With ωB97M-V//ωB97X-D3(BJ), we obtain for electron-impact ion-pair formation from gas-phase MoSF2 giving MoF2⁺ and S⁻ (remark: not checked against measurements; unsure, as CCSD(T) disagrees) a thermochemical threshold energy at 0 K of 11.05 eV. Calculations on the reaction Ni(OH)(g) + e⁻ → Ni⁺(g) + OH⁻(g) + e⁻ with r2SCAN-D4//ωB97X-D3(BJ) (remark: not checked against measurements; the double hybrid and the other functionals disagree) yield a thermochemical threshold energy at 0 K of 10.09 eV. With ωB97M-V//ωB97X-D3(BJ), we obtain for O atom elimination from CF3NO upon gas-phase electron capture to leave the CF3N⁻ anion (parent molecule: trifluoronitrosomethane) (remark: not checked against measurements) a thermochemical threshold energy at 0 K of 2.65 eV. With ωB97M-V//ωB97X-D3(BJ), we obtain for the gas-phase dissociative electron attachment e⁻ + RuCpH(CO) → RuH(CO) + Cp⁻ (remark: not checked against measurements) a thermochemical threshold energy at 0 K of 1.97 eV. With PBE0-D3(BJ)//ωB97X-D3(BJ), we obtain for electron-impact ion-pair formation from gas-phase WCl2(OH) giving WCl(OH)⁺ and Cl⁻ (remark: not checked against measurements) a thermochemical threshold energy at 0 K of 8.29 eV. With B2GP-PLYP-D3(BJ)//ωB97X-D3(BJ), we obtain for dissociative electron attachment to gas-phase RhCl4 yielding Cl⁻ and RhCl3 (remark: not checked against measurements; a ground state's spin is unsure) a thermochemical threshold energy at 0 K of -1.46 eV. With r2SCAN-D4//ωB97X-D3(BJ), we obtain for the gas-phase ion-pair formation e⁻ + GaH3(PMe3) → GaH3⁻ + PMe3⁺ + e⁻ (remark: not checked against measurements) a thermochemical threshold energy at 0 K of 8.20 eV. With r2SCAN-D4//ωB97X-D3(BJ), we obtain for the gas-phase dissociative ionization e⁻ + InMe(SiH3) → In(SiH3)⁺ + CH3 + 2 e⁻ (remark: not checked against measurements) a thermochemical threshold energy at 0 K of 8.32 eV. Calculations on the gas-phase electron-impact dissociative ionization SiCl(NH2)2 + e⁻ → NH2⁺ + SiCl(NH2) + 2e⁻ with CCSD(T)//ωB97X-D3(BJ) (remark: not checked against measurements) yield a thermochemical threshold energy at 0 K of 13.60 eV. With B2GP-PLYP-D3(BJ)//ωB97X-D3(BJ), we obtain for dissociative electron attachment to gas-phase GaFI yielding F⁻ and GaI (remark: not checked against measurements) a thermochemical threshold energy at 0 K of -0.08 eV. With PBE0-D3(BJ)//ωB97X-D3(BJ), we obtain for the gas-phase ion-pair formation e⁻ + Ti(NCO)(OMe)3 → Ti(NCO)(OMe)2⁺ + OCH3⁻ + e⁻ (remark: not checked against measurements) a thermochemical threshold energy at 0 K of 9.69 eV. Calculations on the gas-phase ion-pair formation e⁻ + CBr → C⁺ + Br⁻ + e⁻ with ωB97M-V//ωB97X-D3(BJ) (remark: not checked against measurements) yield a thermochemical threshold energy at 0 K of 11.39 eV. With PBE0-D3(BJ)//ωB97X-D3(BJ), we obtain for electron-impact ion-pair formation from gas-phase ZrClBr2 giving ZrClBr⁺ and Br⁻ (remark: not checked against measurements) a thermochemical threshold energy at 0 K of 8.46 eV. Calculations on the gas-phase dissociative ionization e⁻ + AlMe2(OiPr) → AlMe(OiPr)⁺ + CH3 + 2 e⁻ with CCSD(T)//ωB97X-D3(BJ) (remark: not checked against measurements) yield a thermochemical threshold energy at 0 K of 9.80 eV. With B2GP-PLYP-D3(BJ)//ωB97X-D3(BJ), we obtain for the gas-phase electron-impact dissociative ionization GeS2 + e⁻ → S⁺ + GeS + 2e⁻ (remark: not checked against measurements) a thermochemical threshold energy at 0 K of 12.94 eV. With r2SCAN-D4//ωB97X-D3(BJ), we obtain for the gas-phase ion-pair formation e⁻ + Mg(allyl)2 → Mg(allyl)⁺ + allyl⁻ + e⁻ (remark: not checked against measurements) a thermochemical threshold energy at 0 K of 8.45 eV. With ωB97M-V//ωB97X-D3(BJ), we obtain for the gas-phase dissociative electron attachment e⁻ + MoCl(NMe2) → Mo(NMe2) + Cl⁻ (remark: not checked against measurements) a thermochemical threshold energy at 0 K of 1.00 eV. With r2SCAN-D4//ωB97X-D3(BJ), we obtain for the gas-phase dissociative electron attachment e⁻ + AlH(OEt) → AlH + OEt⁻ (remark: not checked against measurements) a thermochemical threshold energy at 0 K of 2.04 eV. With B2GP-PLYP-D3(BJ)//ωB97X-D3(BJ), we obtain for the gas-phase dipolar dissociation e⁻ + Co(C2H4) → C2H4⁺ + Co⁻ + e⁻ (remark: not checked against measurements; a ground state's spin is unsure) a thermochemical threshold energy at 0 K of 9.53 eV. With B2GP-PLYP-D3(BJ)//ωB97X-D3(BJ), we obtain for the gas-phase dissociative electron attachment e⁻ + BH(OEt) → B(OEt) + H⁻ (remark: not checked against measurements) a thermochemical threshold energy at 0 K of 1.89 eV. With CCSD(T)//ωB97X-D3(BJ), we obtain for the gas-phase dissociative electron attachment e⁻ + InMe2Cl → InMe2⁻ + Cl (remark: not checked against measurements) a thermochemical threshold energy at 0 K of 3.00 eV. With B2GP-PLYP-D3(BJ)//ωB97X-D3(BJ), we obtain for the gas-phase dissociative electron attachment e⁻ + MoCl2(OMe) → MoCl2 + OCH3⁻ (remark: not checked against measurements) a thermochemical threshold energy at 0 K of 2.47 eV. Calculations on the gas-phase ion-pair formation e⁻ + MoMeCl3 → MoMeCl2⁺ + Cl⁻ + e⁻ with CCSD(T)//ωB97X-D3(BJ) (remark: not checked against measurements) yield a thermochemical threshold energy at 0 K of 8.58 eV. With CCSD(T)//ωB97X-D3(BJ), we obtain for the gas-phase dissociative electron attachment e⁻ + ZrCl(NH2) → ZrCl + NH2⁻ (remark: not checked against measurements; a ground state's spin is unsure) a thermochemical threshold energy at 0 K of 3.86 eV. With B2GP-PLYP-D3(BJ)//ωB97X-D3(BJ), we obtain for the gas-phase ion-pair formation e⁻ + Ru(CO)3(thf) → Ru(CO)3⁻ + THF⁺ + e⁻ (thf: tetrahydrofuran) (remark: not checked against measurements) a thermochemical threshold energy at 0 K of 8.78 eV. Calculations on dissociative ionization of gas-phase CBr2I by electron impact to give CBr2⁺ + I + 2e⁻ with PBE0-D3(BJ)//ωB97X-D3(BJ) (remark: not checked against measurements) yield a thermochemical threshold energy at 0 K of 10.57 eV. With CCSD(T)//ωB97X-D3(BJ), we obtain for the gas-phase dissociative ionization e⁻ + CFClBr2 → CFClBr + Br⁺ + 2 e⁻ a thermochemical threshold energy at 0 K of 14.18 eV. Calculations on the gas-phase ion-pair formation e⁻ + BHEt → BH⁻ + C2H5⁺ + e⁻ with CCSD(T)//ωB97X-D3(BJ) (remark: not checked against measurements) yield a thermochemical threshold energy at 0 K of 11.28 eV. With CCSD(T)//ωB97X-D3(BJ), we obtain for the gas-phase dissociative electron attachment e⁻ + GeFBr2 → GeFBr⁻ + Br (remark: not checked against measurements) a thermochemical threshold energy at 0 K of 0.02 eV. With B2GP-PLYP-D3(BJ)//ωB97X-D3(BJ), we obtain for the gas-phase dissociative ionization e⁻ + TaF3Cl2 → TaF2Cl2⁺ + F + 2 e⁻ (remark: not checked against measurements) a thermochemical threshold energy at 0 K of 13.05 eV. Calculations on dissociative ionization of gas-phase SnOF2 by electron impact to give SnOF⁺ + F + 2e⁻ with r2SCAN-D4//ωB97X-D3(BJ) (remark: not checked against measurements; a ground state's spin is unsure) yield a thermochemical threshold energy at 0 K of 13.80 eV. Calculations on the gas-phase dissociative ionization e⁻ + Ti(NEtMe)2 → Ti(NEtMe) + NEtMe⁺ (rearranged) + 2 e⁻ with PBE0-D3(BJ)//ωB97X-D3(BJ) (remark: not checked against measurements; a ground state's spin is unsure) yield a thermochemical threshold energy at 0 K of 8.73 eV.